Computed values

H–Si(O)–O–Si–SH dimers at +1% strain by Quantum ESPRESSO (PBE, equivalent core) => Si 2p XPS shift of the right-hand atom 1.47 eV
H3C–Si–Si–OCH3 dimers by VASP (PBE, initial state) => Si 2p XPS shift of the right-hand atom 0.59 eV
H$_{3}$C–Si–O–Si–F dimer structure strained by −2% by VASP (PBE, half hole) => Si 2p XPS shift of the right-hand atom 1.92 eV
F–Si(O)–CH$_{2}$–Si–F dimer at a strain of +2% by r2SCAN ΔSCF with a full core hole => Si 2p XPS shift of the right-hand atom 1.27 eV
+1%-strained surface with H-Si-S-Si(NH)-H dimer units by Quantum ESPRESSO (PBE, equivalent core) => Si 2p XPS shift of the right-hand atom 0.82 eV
Cl-Si(O)-Si-Br dimer (+0.72% strain) by VASP (PBE, initial state) => Si 2p XPS shift of the right-hand atom 0.45 eV
H$_{3}$C–Si–Si–NH$_{2}$ surface dimer under −0.5% strain by r2SCAN ΔSCF with a full core hole => Si 2p XPS shift of the right-hand atom 0.57 eV
HS–Si–Si(O)–CH$_{3}$ surface dimer under −0.5% strain by VASP (PBE, half hole) => Si 2p XPS shift of the right-hand atom 0.59 eV
H–Si(O)–O–Si–H dimer under +1% strain by VASP (PBE, initial state) => Si 2p XPS shift of the right-hand atom 0.40 eV
Cl–Si–Si–H dimers at +1.5% strain by r2SCAN ΔSCF with a full core hole => Si 2p XPS shift of the right-hand atom 0.15 eV
Si–Si dimer with its dangling bonds capped by H (left) and F (right) by Quantum ESPRESSO (PBE, equivalent core) => Si 2p XPS shift of the right-hand atom 1.08 eV
CH$_{2}$-bridged Si(O)–Si surface dimer with Cl bonded to Si(O) and F bonded to Si by VASP (PBE, initial state) => Si 2p XPS shift of the right-hand atom 0.60 eV
NC–Si–Si–Cl dimers at +1% strain by Quantum ESPRESSO (PBE, equivalent core) => Si 2p XPS shift of the right-hand atom 0.70 eV
+1%-strained H$_{3}$C–Si(O)–Si–Cl dimer configuration by VASP (PBE, initial state) => Si 2p XPS shift of the right-hand atom 0.50 eV
HS–Si–Si–CH$_{3}$ surface dimer under +1.5% strain by VASP (PBE, half hole) => Si 2p XPS shift of the right-hand atom 0.21 eV
F–Si–Si(O)–H dimers at +1% strain by r2SCAN ΔSCF with a full core hole => Si 2p XPS shift of the right-hand atom 0.61 eV
+0.5% strained H$_{3}$CO-Si-NH-Si-H dimer structure by Quantum ESPRESSO (PBE, equivalent core) => Si 2p XPS shift of the right-hand atom 0.93 eV
H3C–Si(O)–Si–CH3 dimers at +0.72% strain by Quantum ESPRESSO (PBE, equivalent core) => Si 2p XPS shift of the right-hand atom 0.12 eV
H2N–Si(NH)–Si–PH2 dimers by Quantum ESPRESSO (PBE, equivalent core) => Si 2p XPS shift of the right-hand atom 0.15 eV
HO–Si(NH)–O–Si–F dimers at +0.5% strain by VASP (PBE, initial state) => Si 2p XPS shift of the right-hand atom 1.09 eV
NC–Si–Si(NH)–CH$_{3}$ surface dimer under −0.8% strain by VASP (PBE, half hole) => Si 2p XPS shift of the right-hand atom 0.51 eV
F–Si(NH)–O–Si–F dimer under +0.5% strain by r2SCAN ΔSCF with a full core hole => Si 2p XPS shift of the right-hand atom 1.87 eV
F–Si(O)–Si–Br dimers at +1% strain by VASP (PBE, half hole) => Si 2p XPS shift of the right-hand atom 0.51 eV
F–Si(O)(O)–S–Si–OH dimers at +0.5% strain by Quantum ESPRESSO (PBE, equivalent core) => Si 2p XPS shift of the right-hand atom 1.41 eV
H3CO–Si(O)(O)–Si(CH2)–F dimers at −1% strain by Quantum ESPRESSO (PBE, equivalent core) => Si 2p XPS shift of the right-hand atom 1.14 eV
HCC–Si(NH)–O–Si–Cl dimers at −1% strain by VASP (PBE, half hole) => Si 2p XPS shift of the right-hand atom 1.70 eV
+0.5% strained surface of H$_{3}$C–Si–CH$_{2}$–Si–CH$_{3}$ dimers by Quantum ESPRESSO (PBE, equivalent core) => Si 2p XPS shift of the right-hand atom 0.49 eV
H–Si–CH$_{2}$–Si–Br dimer under +1% strain by r2SCAN ΔSCF with a full core hole => Si 2p XPS shift of the right-hand atom 1.12 eV
Si–Si dimer with H$_{3}$CO on the left atom and H on the right by Quantum ESPRESSO (PBE, equivalent core) => Si 2p XPS shift of the right-hand atom 0.21 eV
NC–Si(O)–Si–H surface dimer by VASP (PBE, half hole) => Si 2p XPS shift of the right-hand atom -0.06 eV
+1.5% strained H$_{2}$N-Si-NH-Si-Br dimer structure by r2SCAN ΔSCF with a full core hole => Si 2p XPS shift of the right-hand atom 1.34 eV
F–Si(CH$_{2}$)–O–Si–H dimer (ε = +1.5%) by VASP (PBE, initial state) => Si 2p XPS shift of the right-hand atom 0.43 eV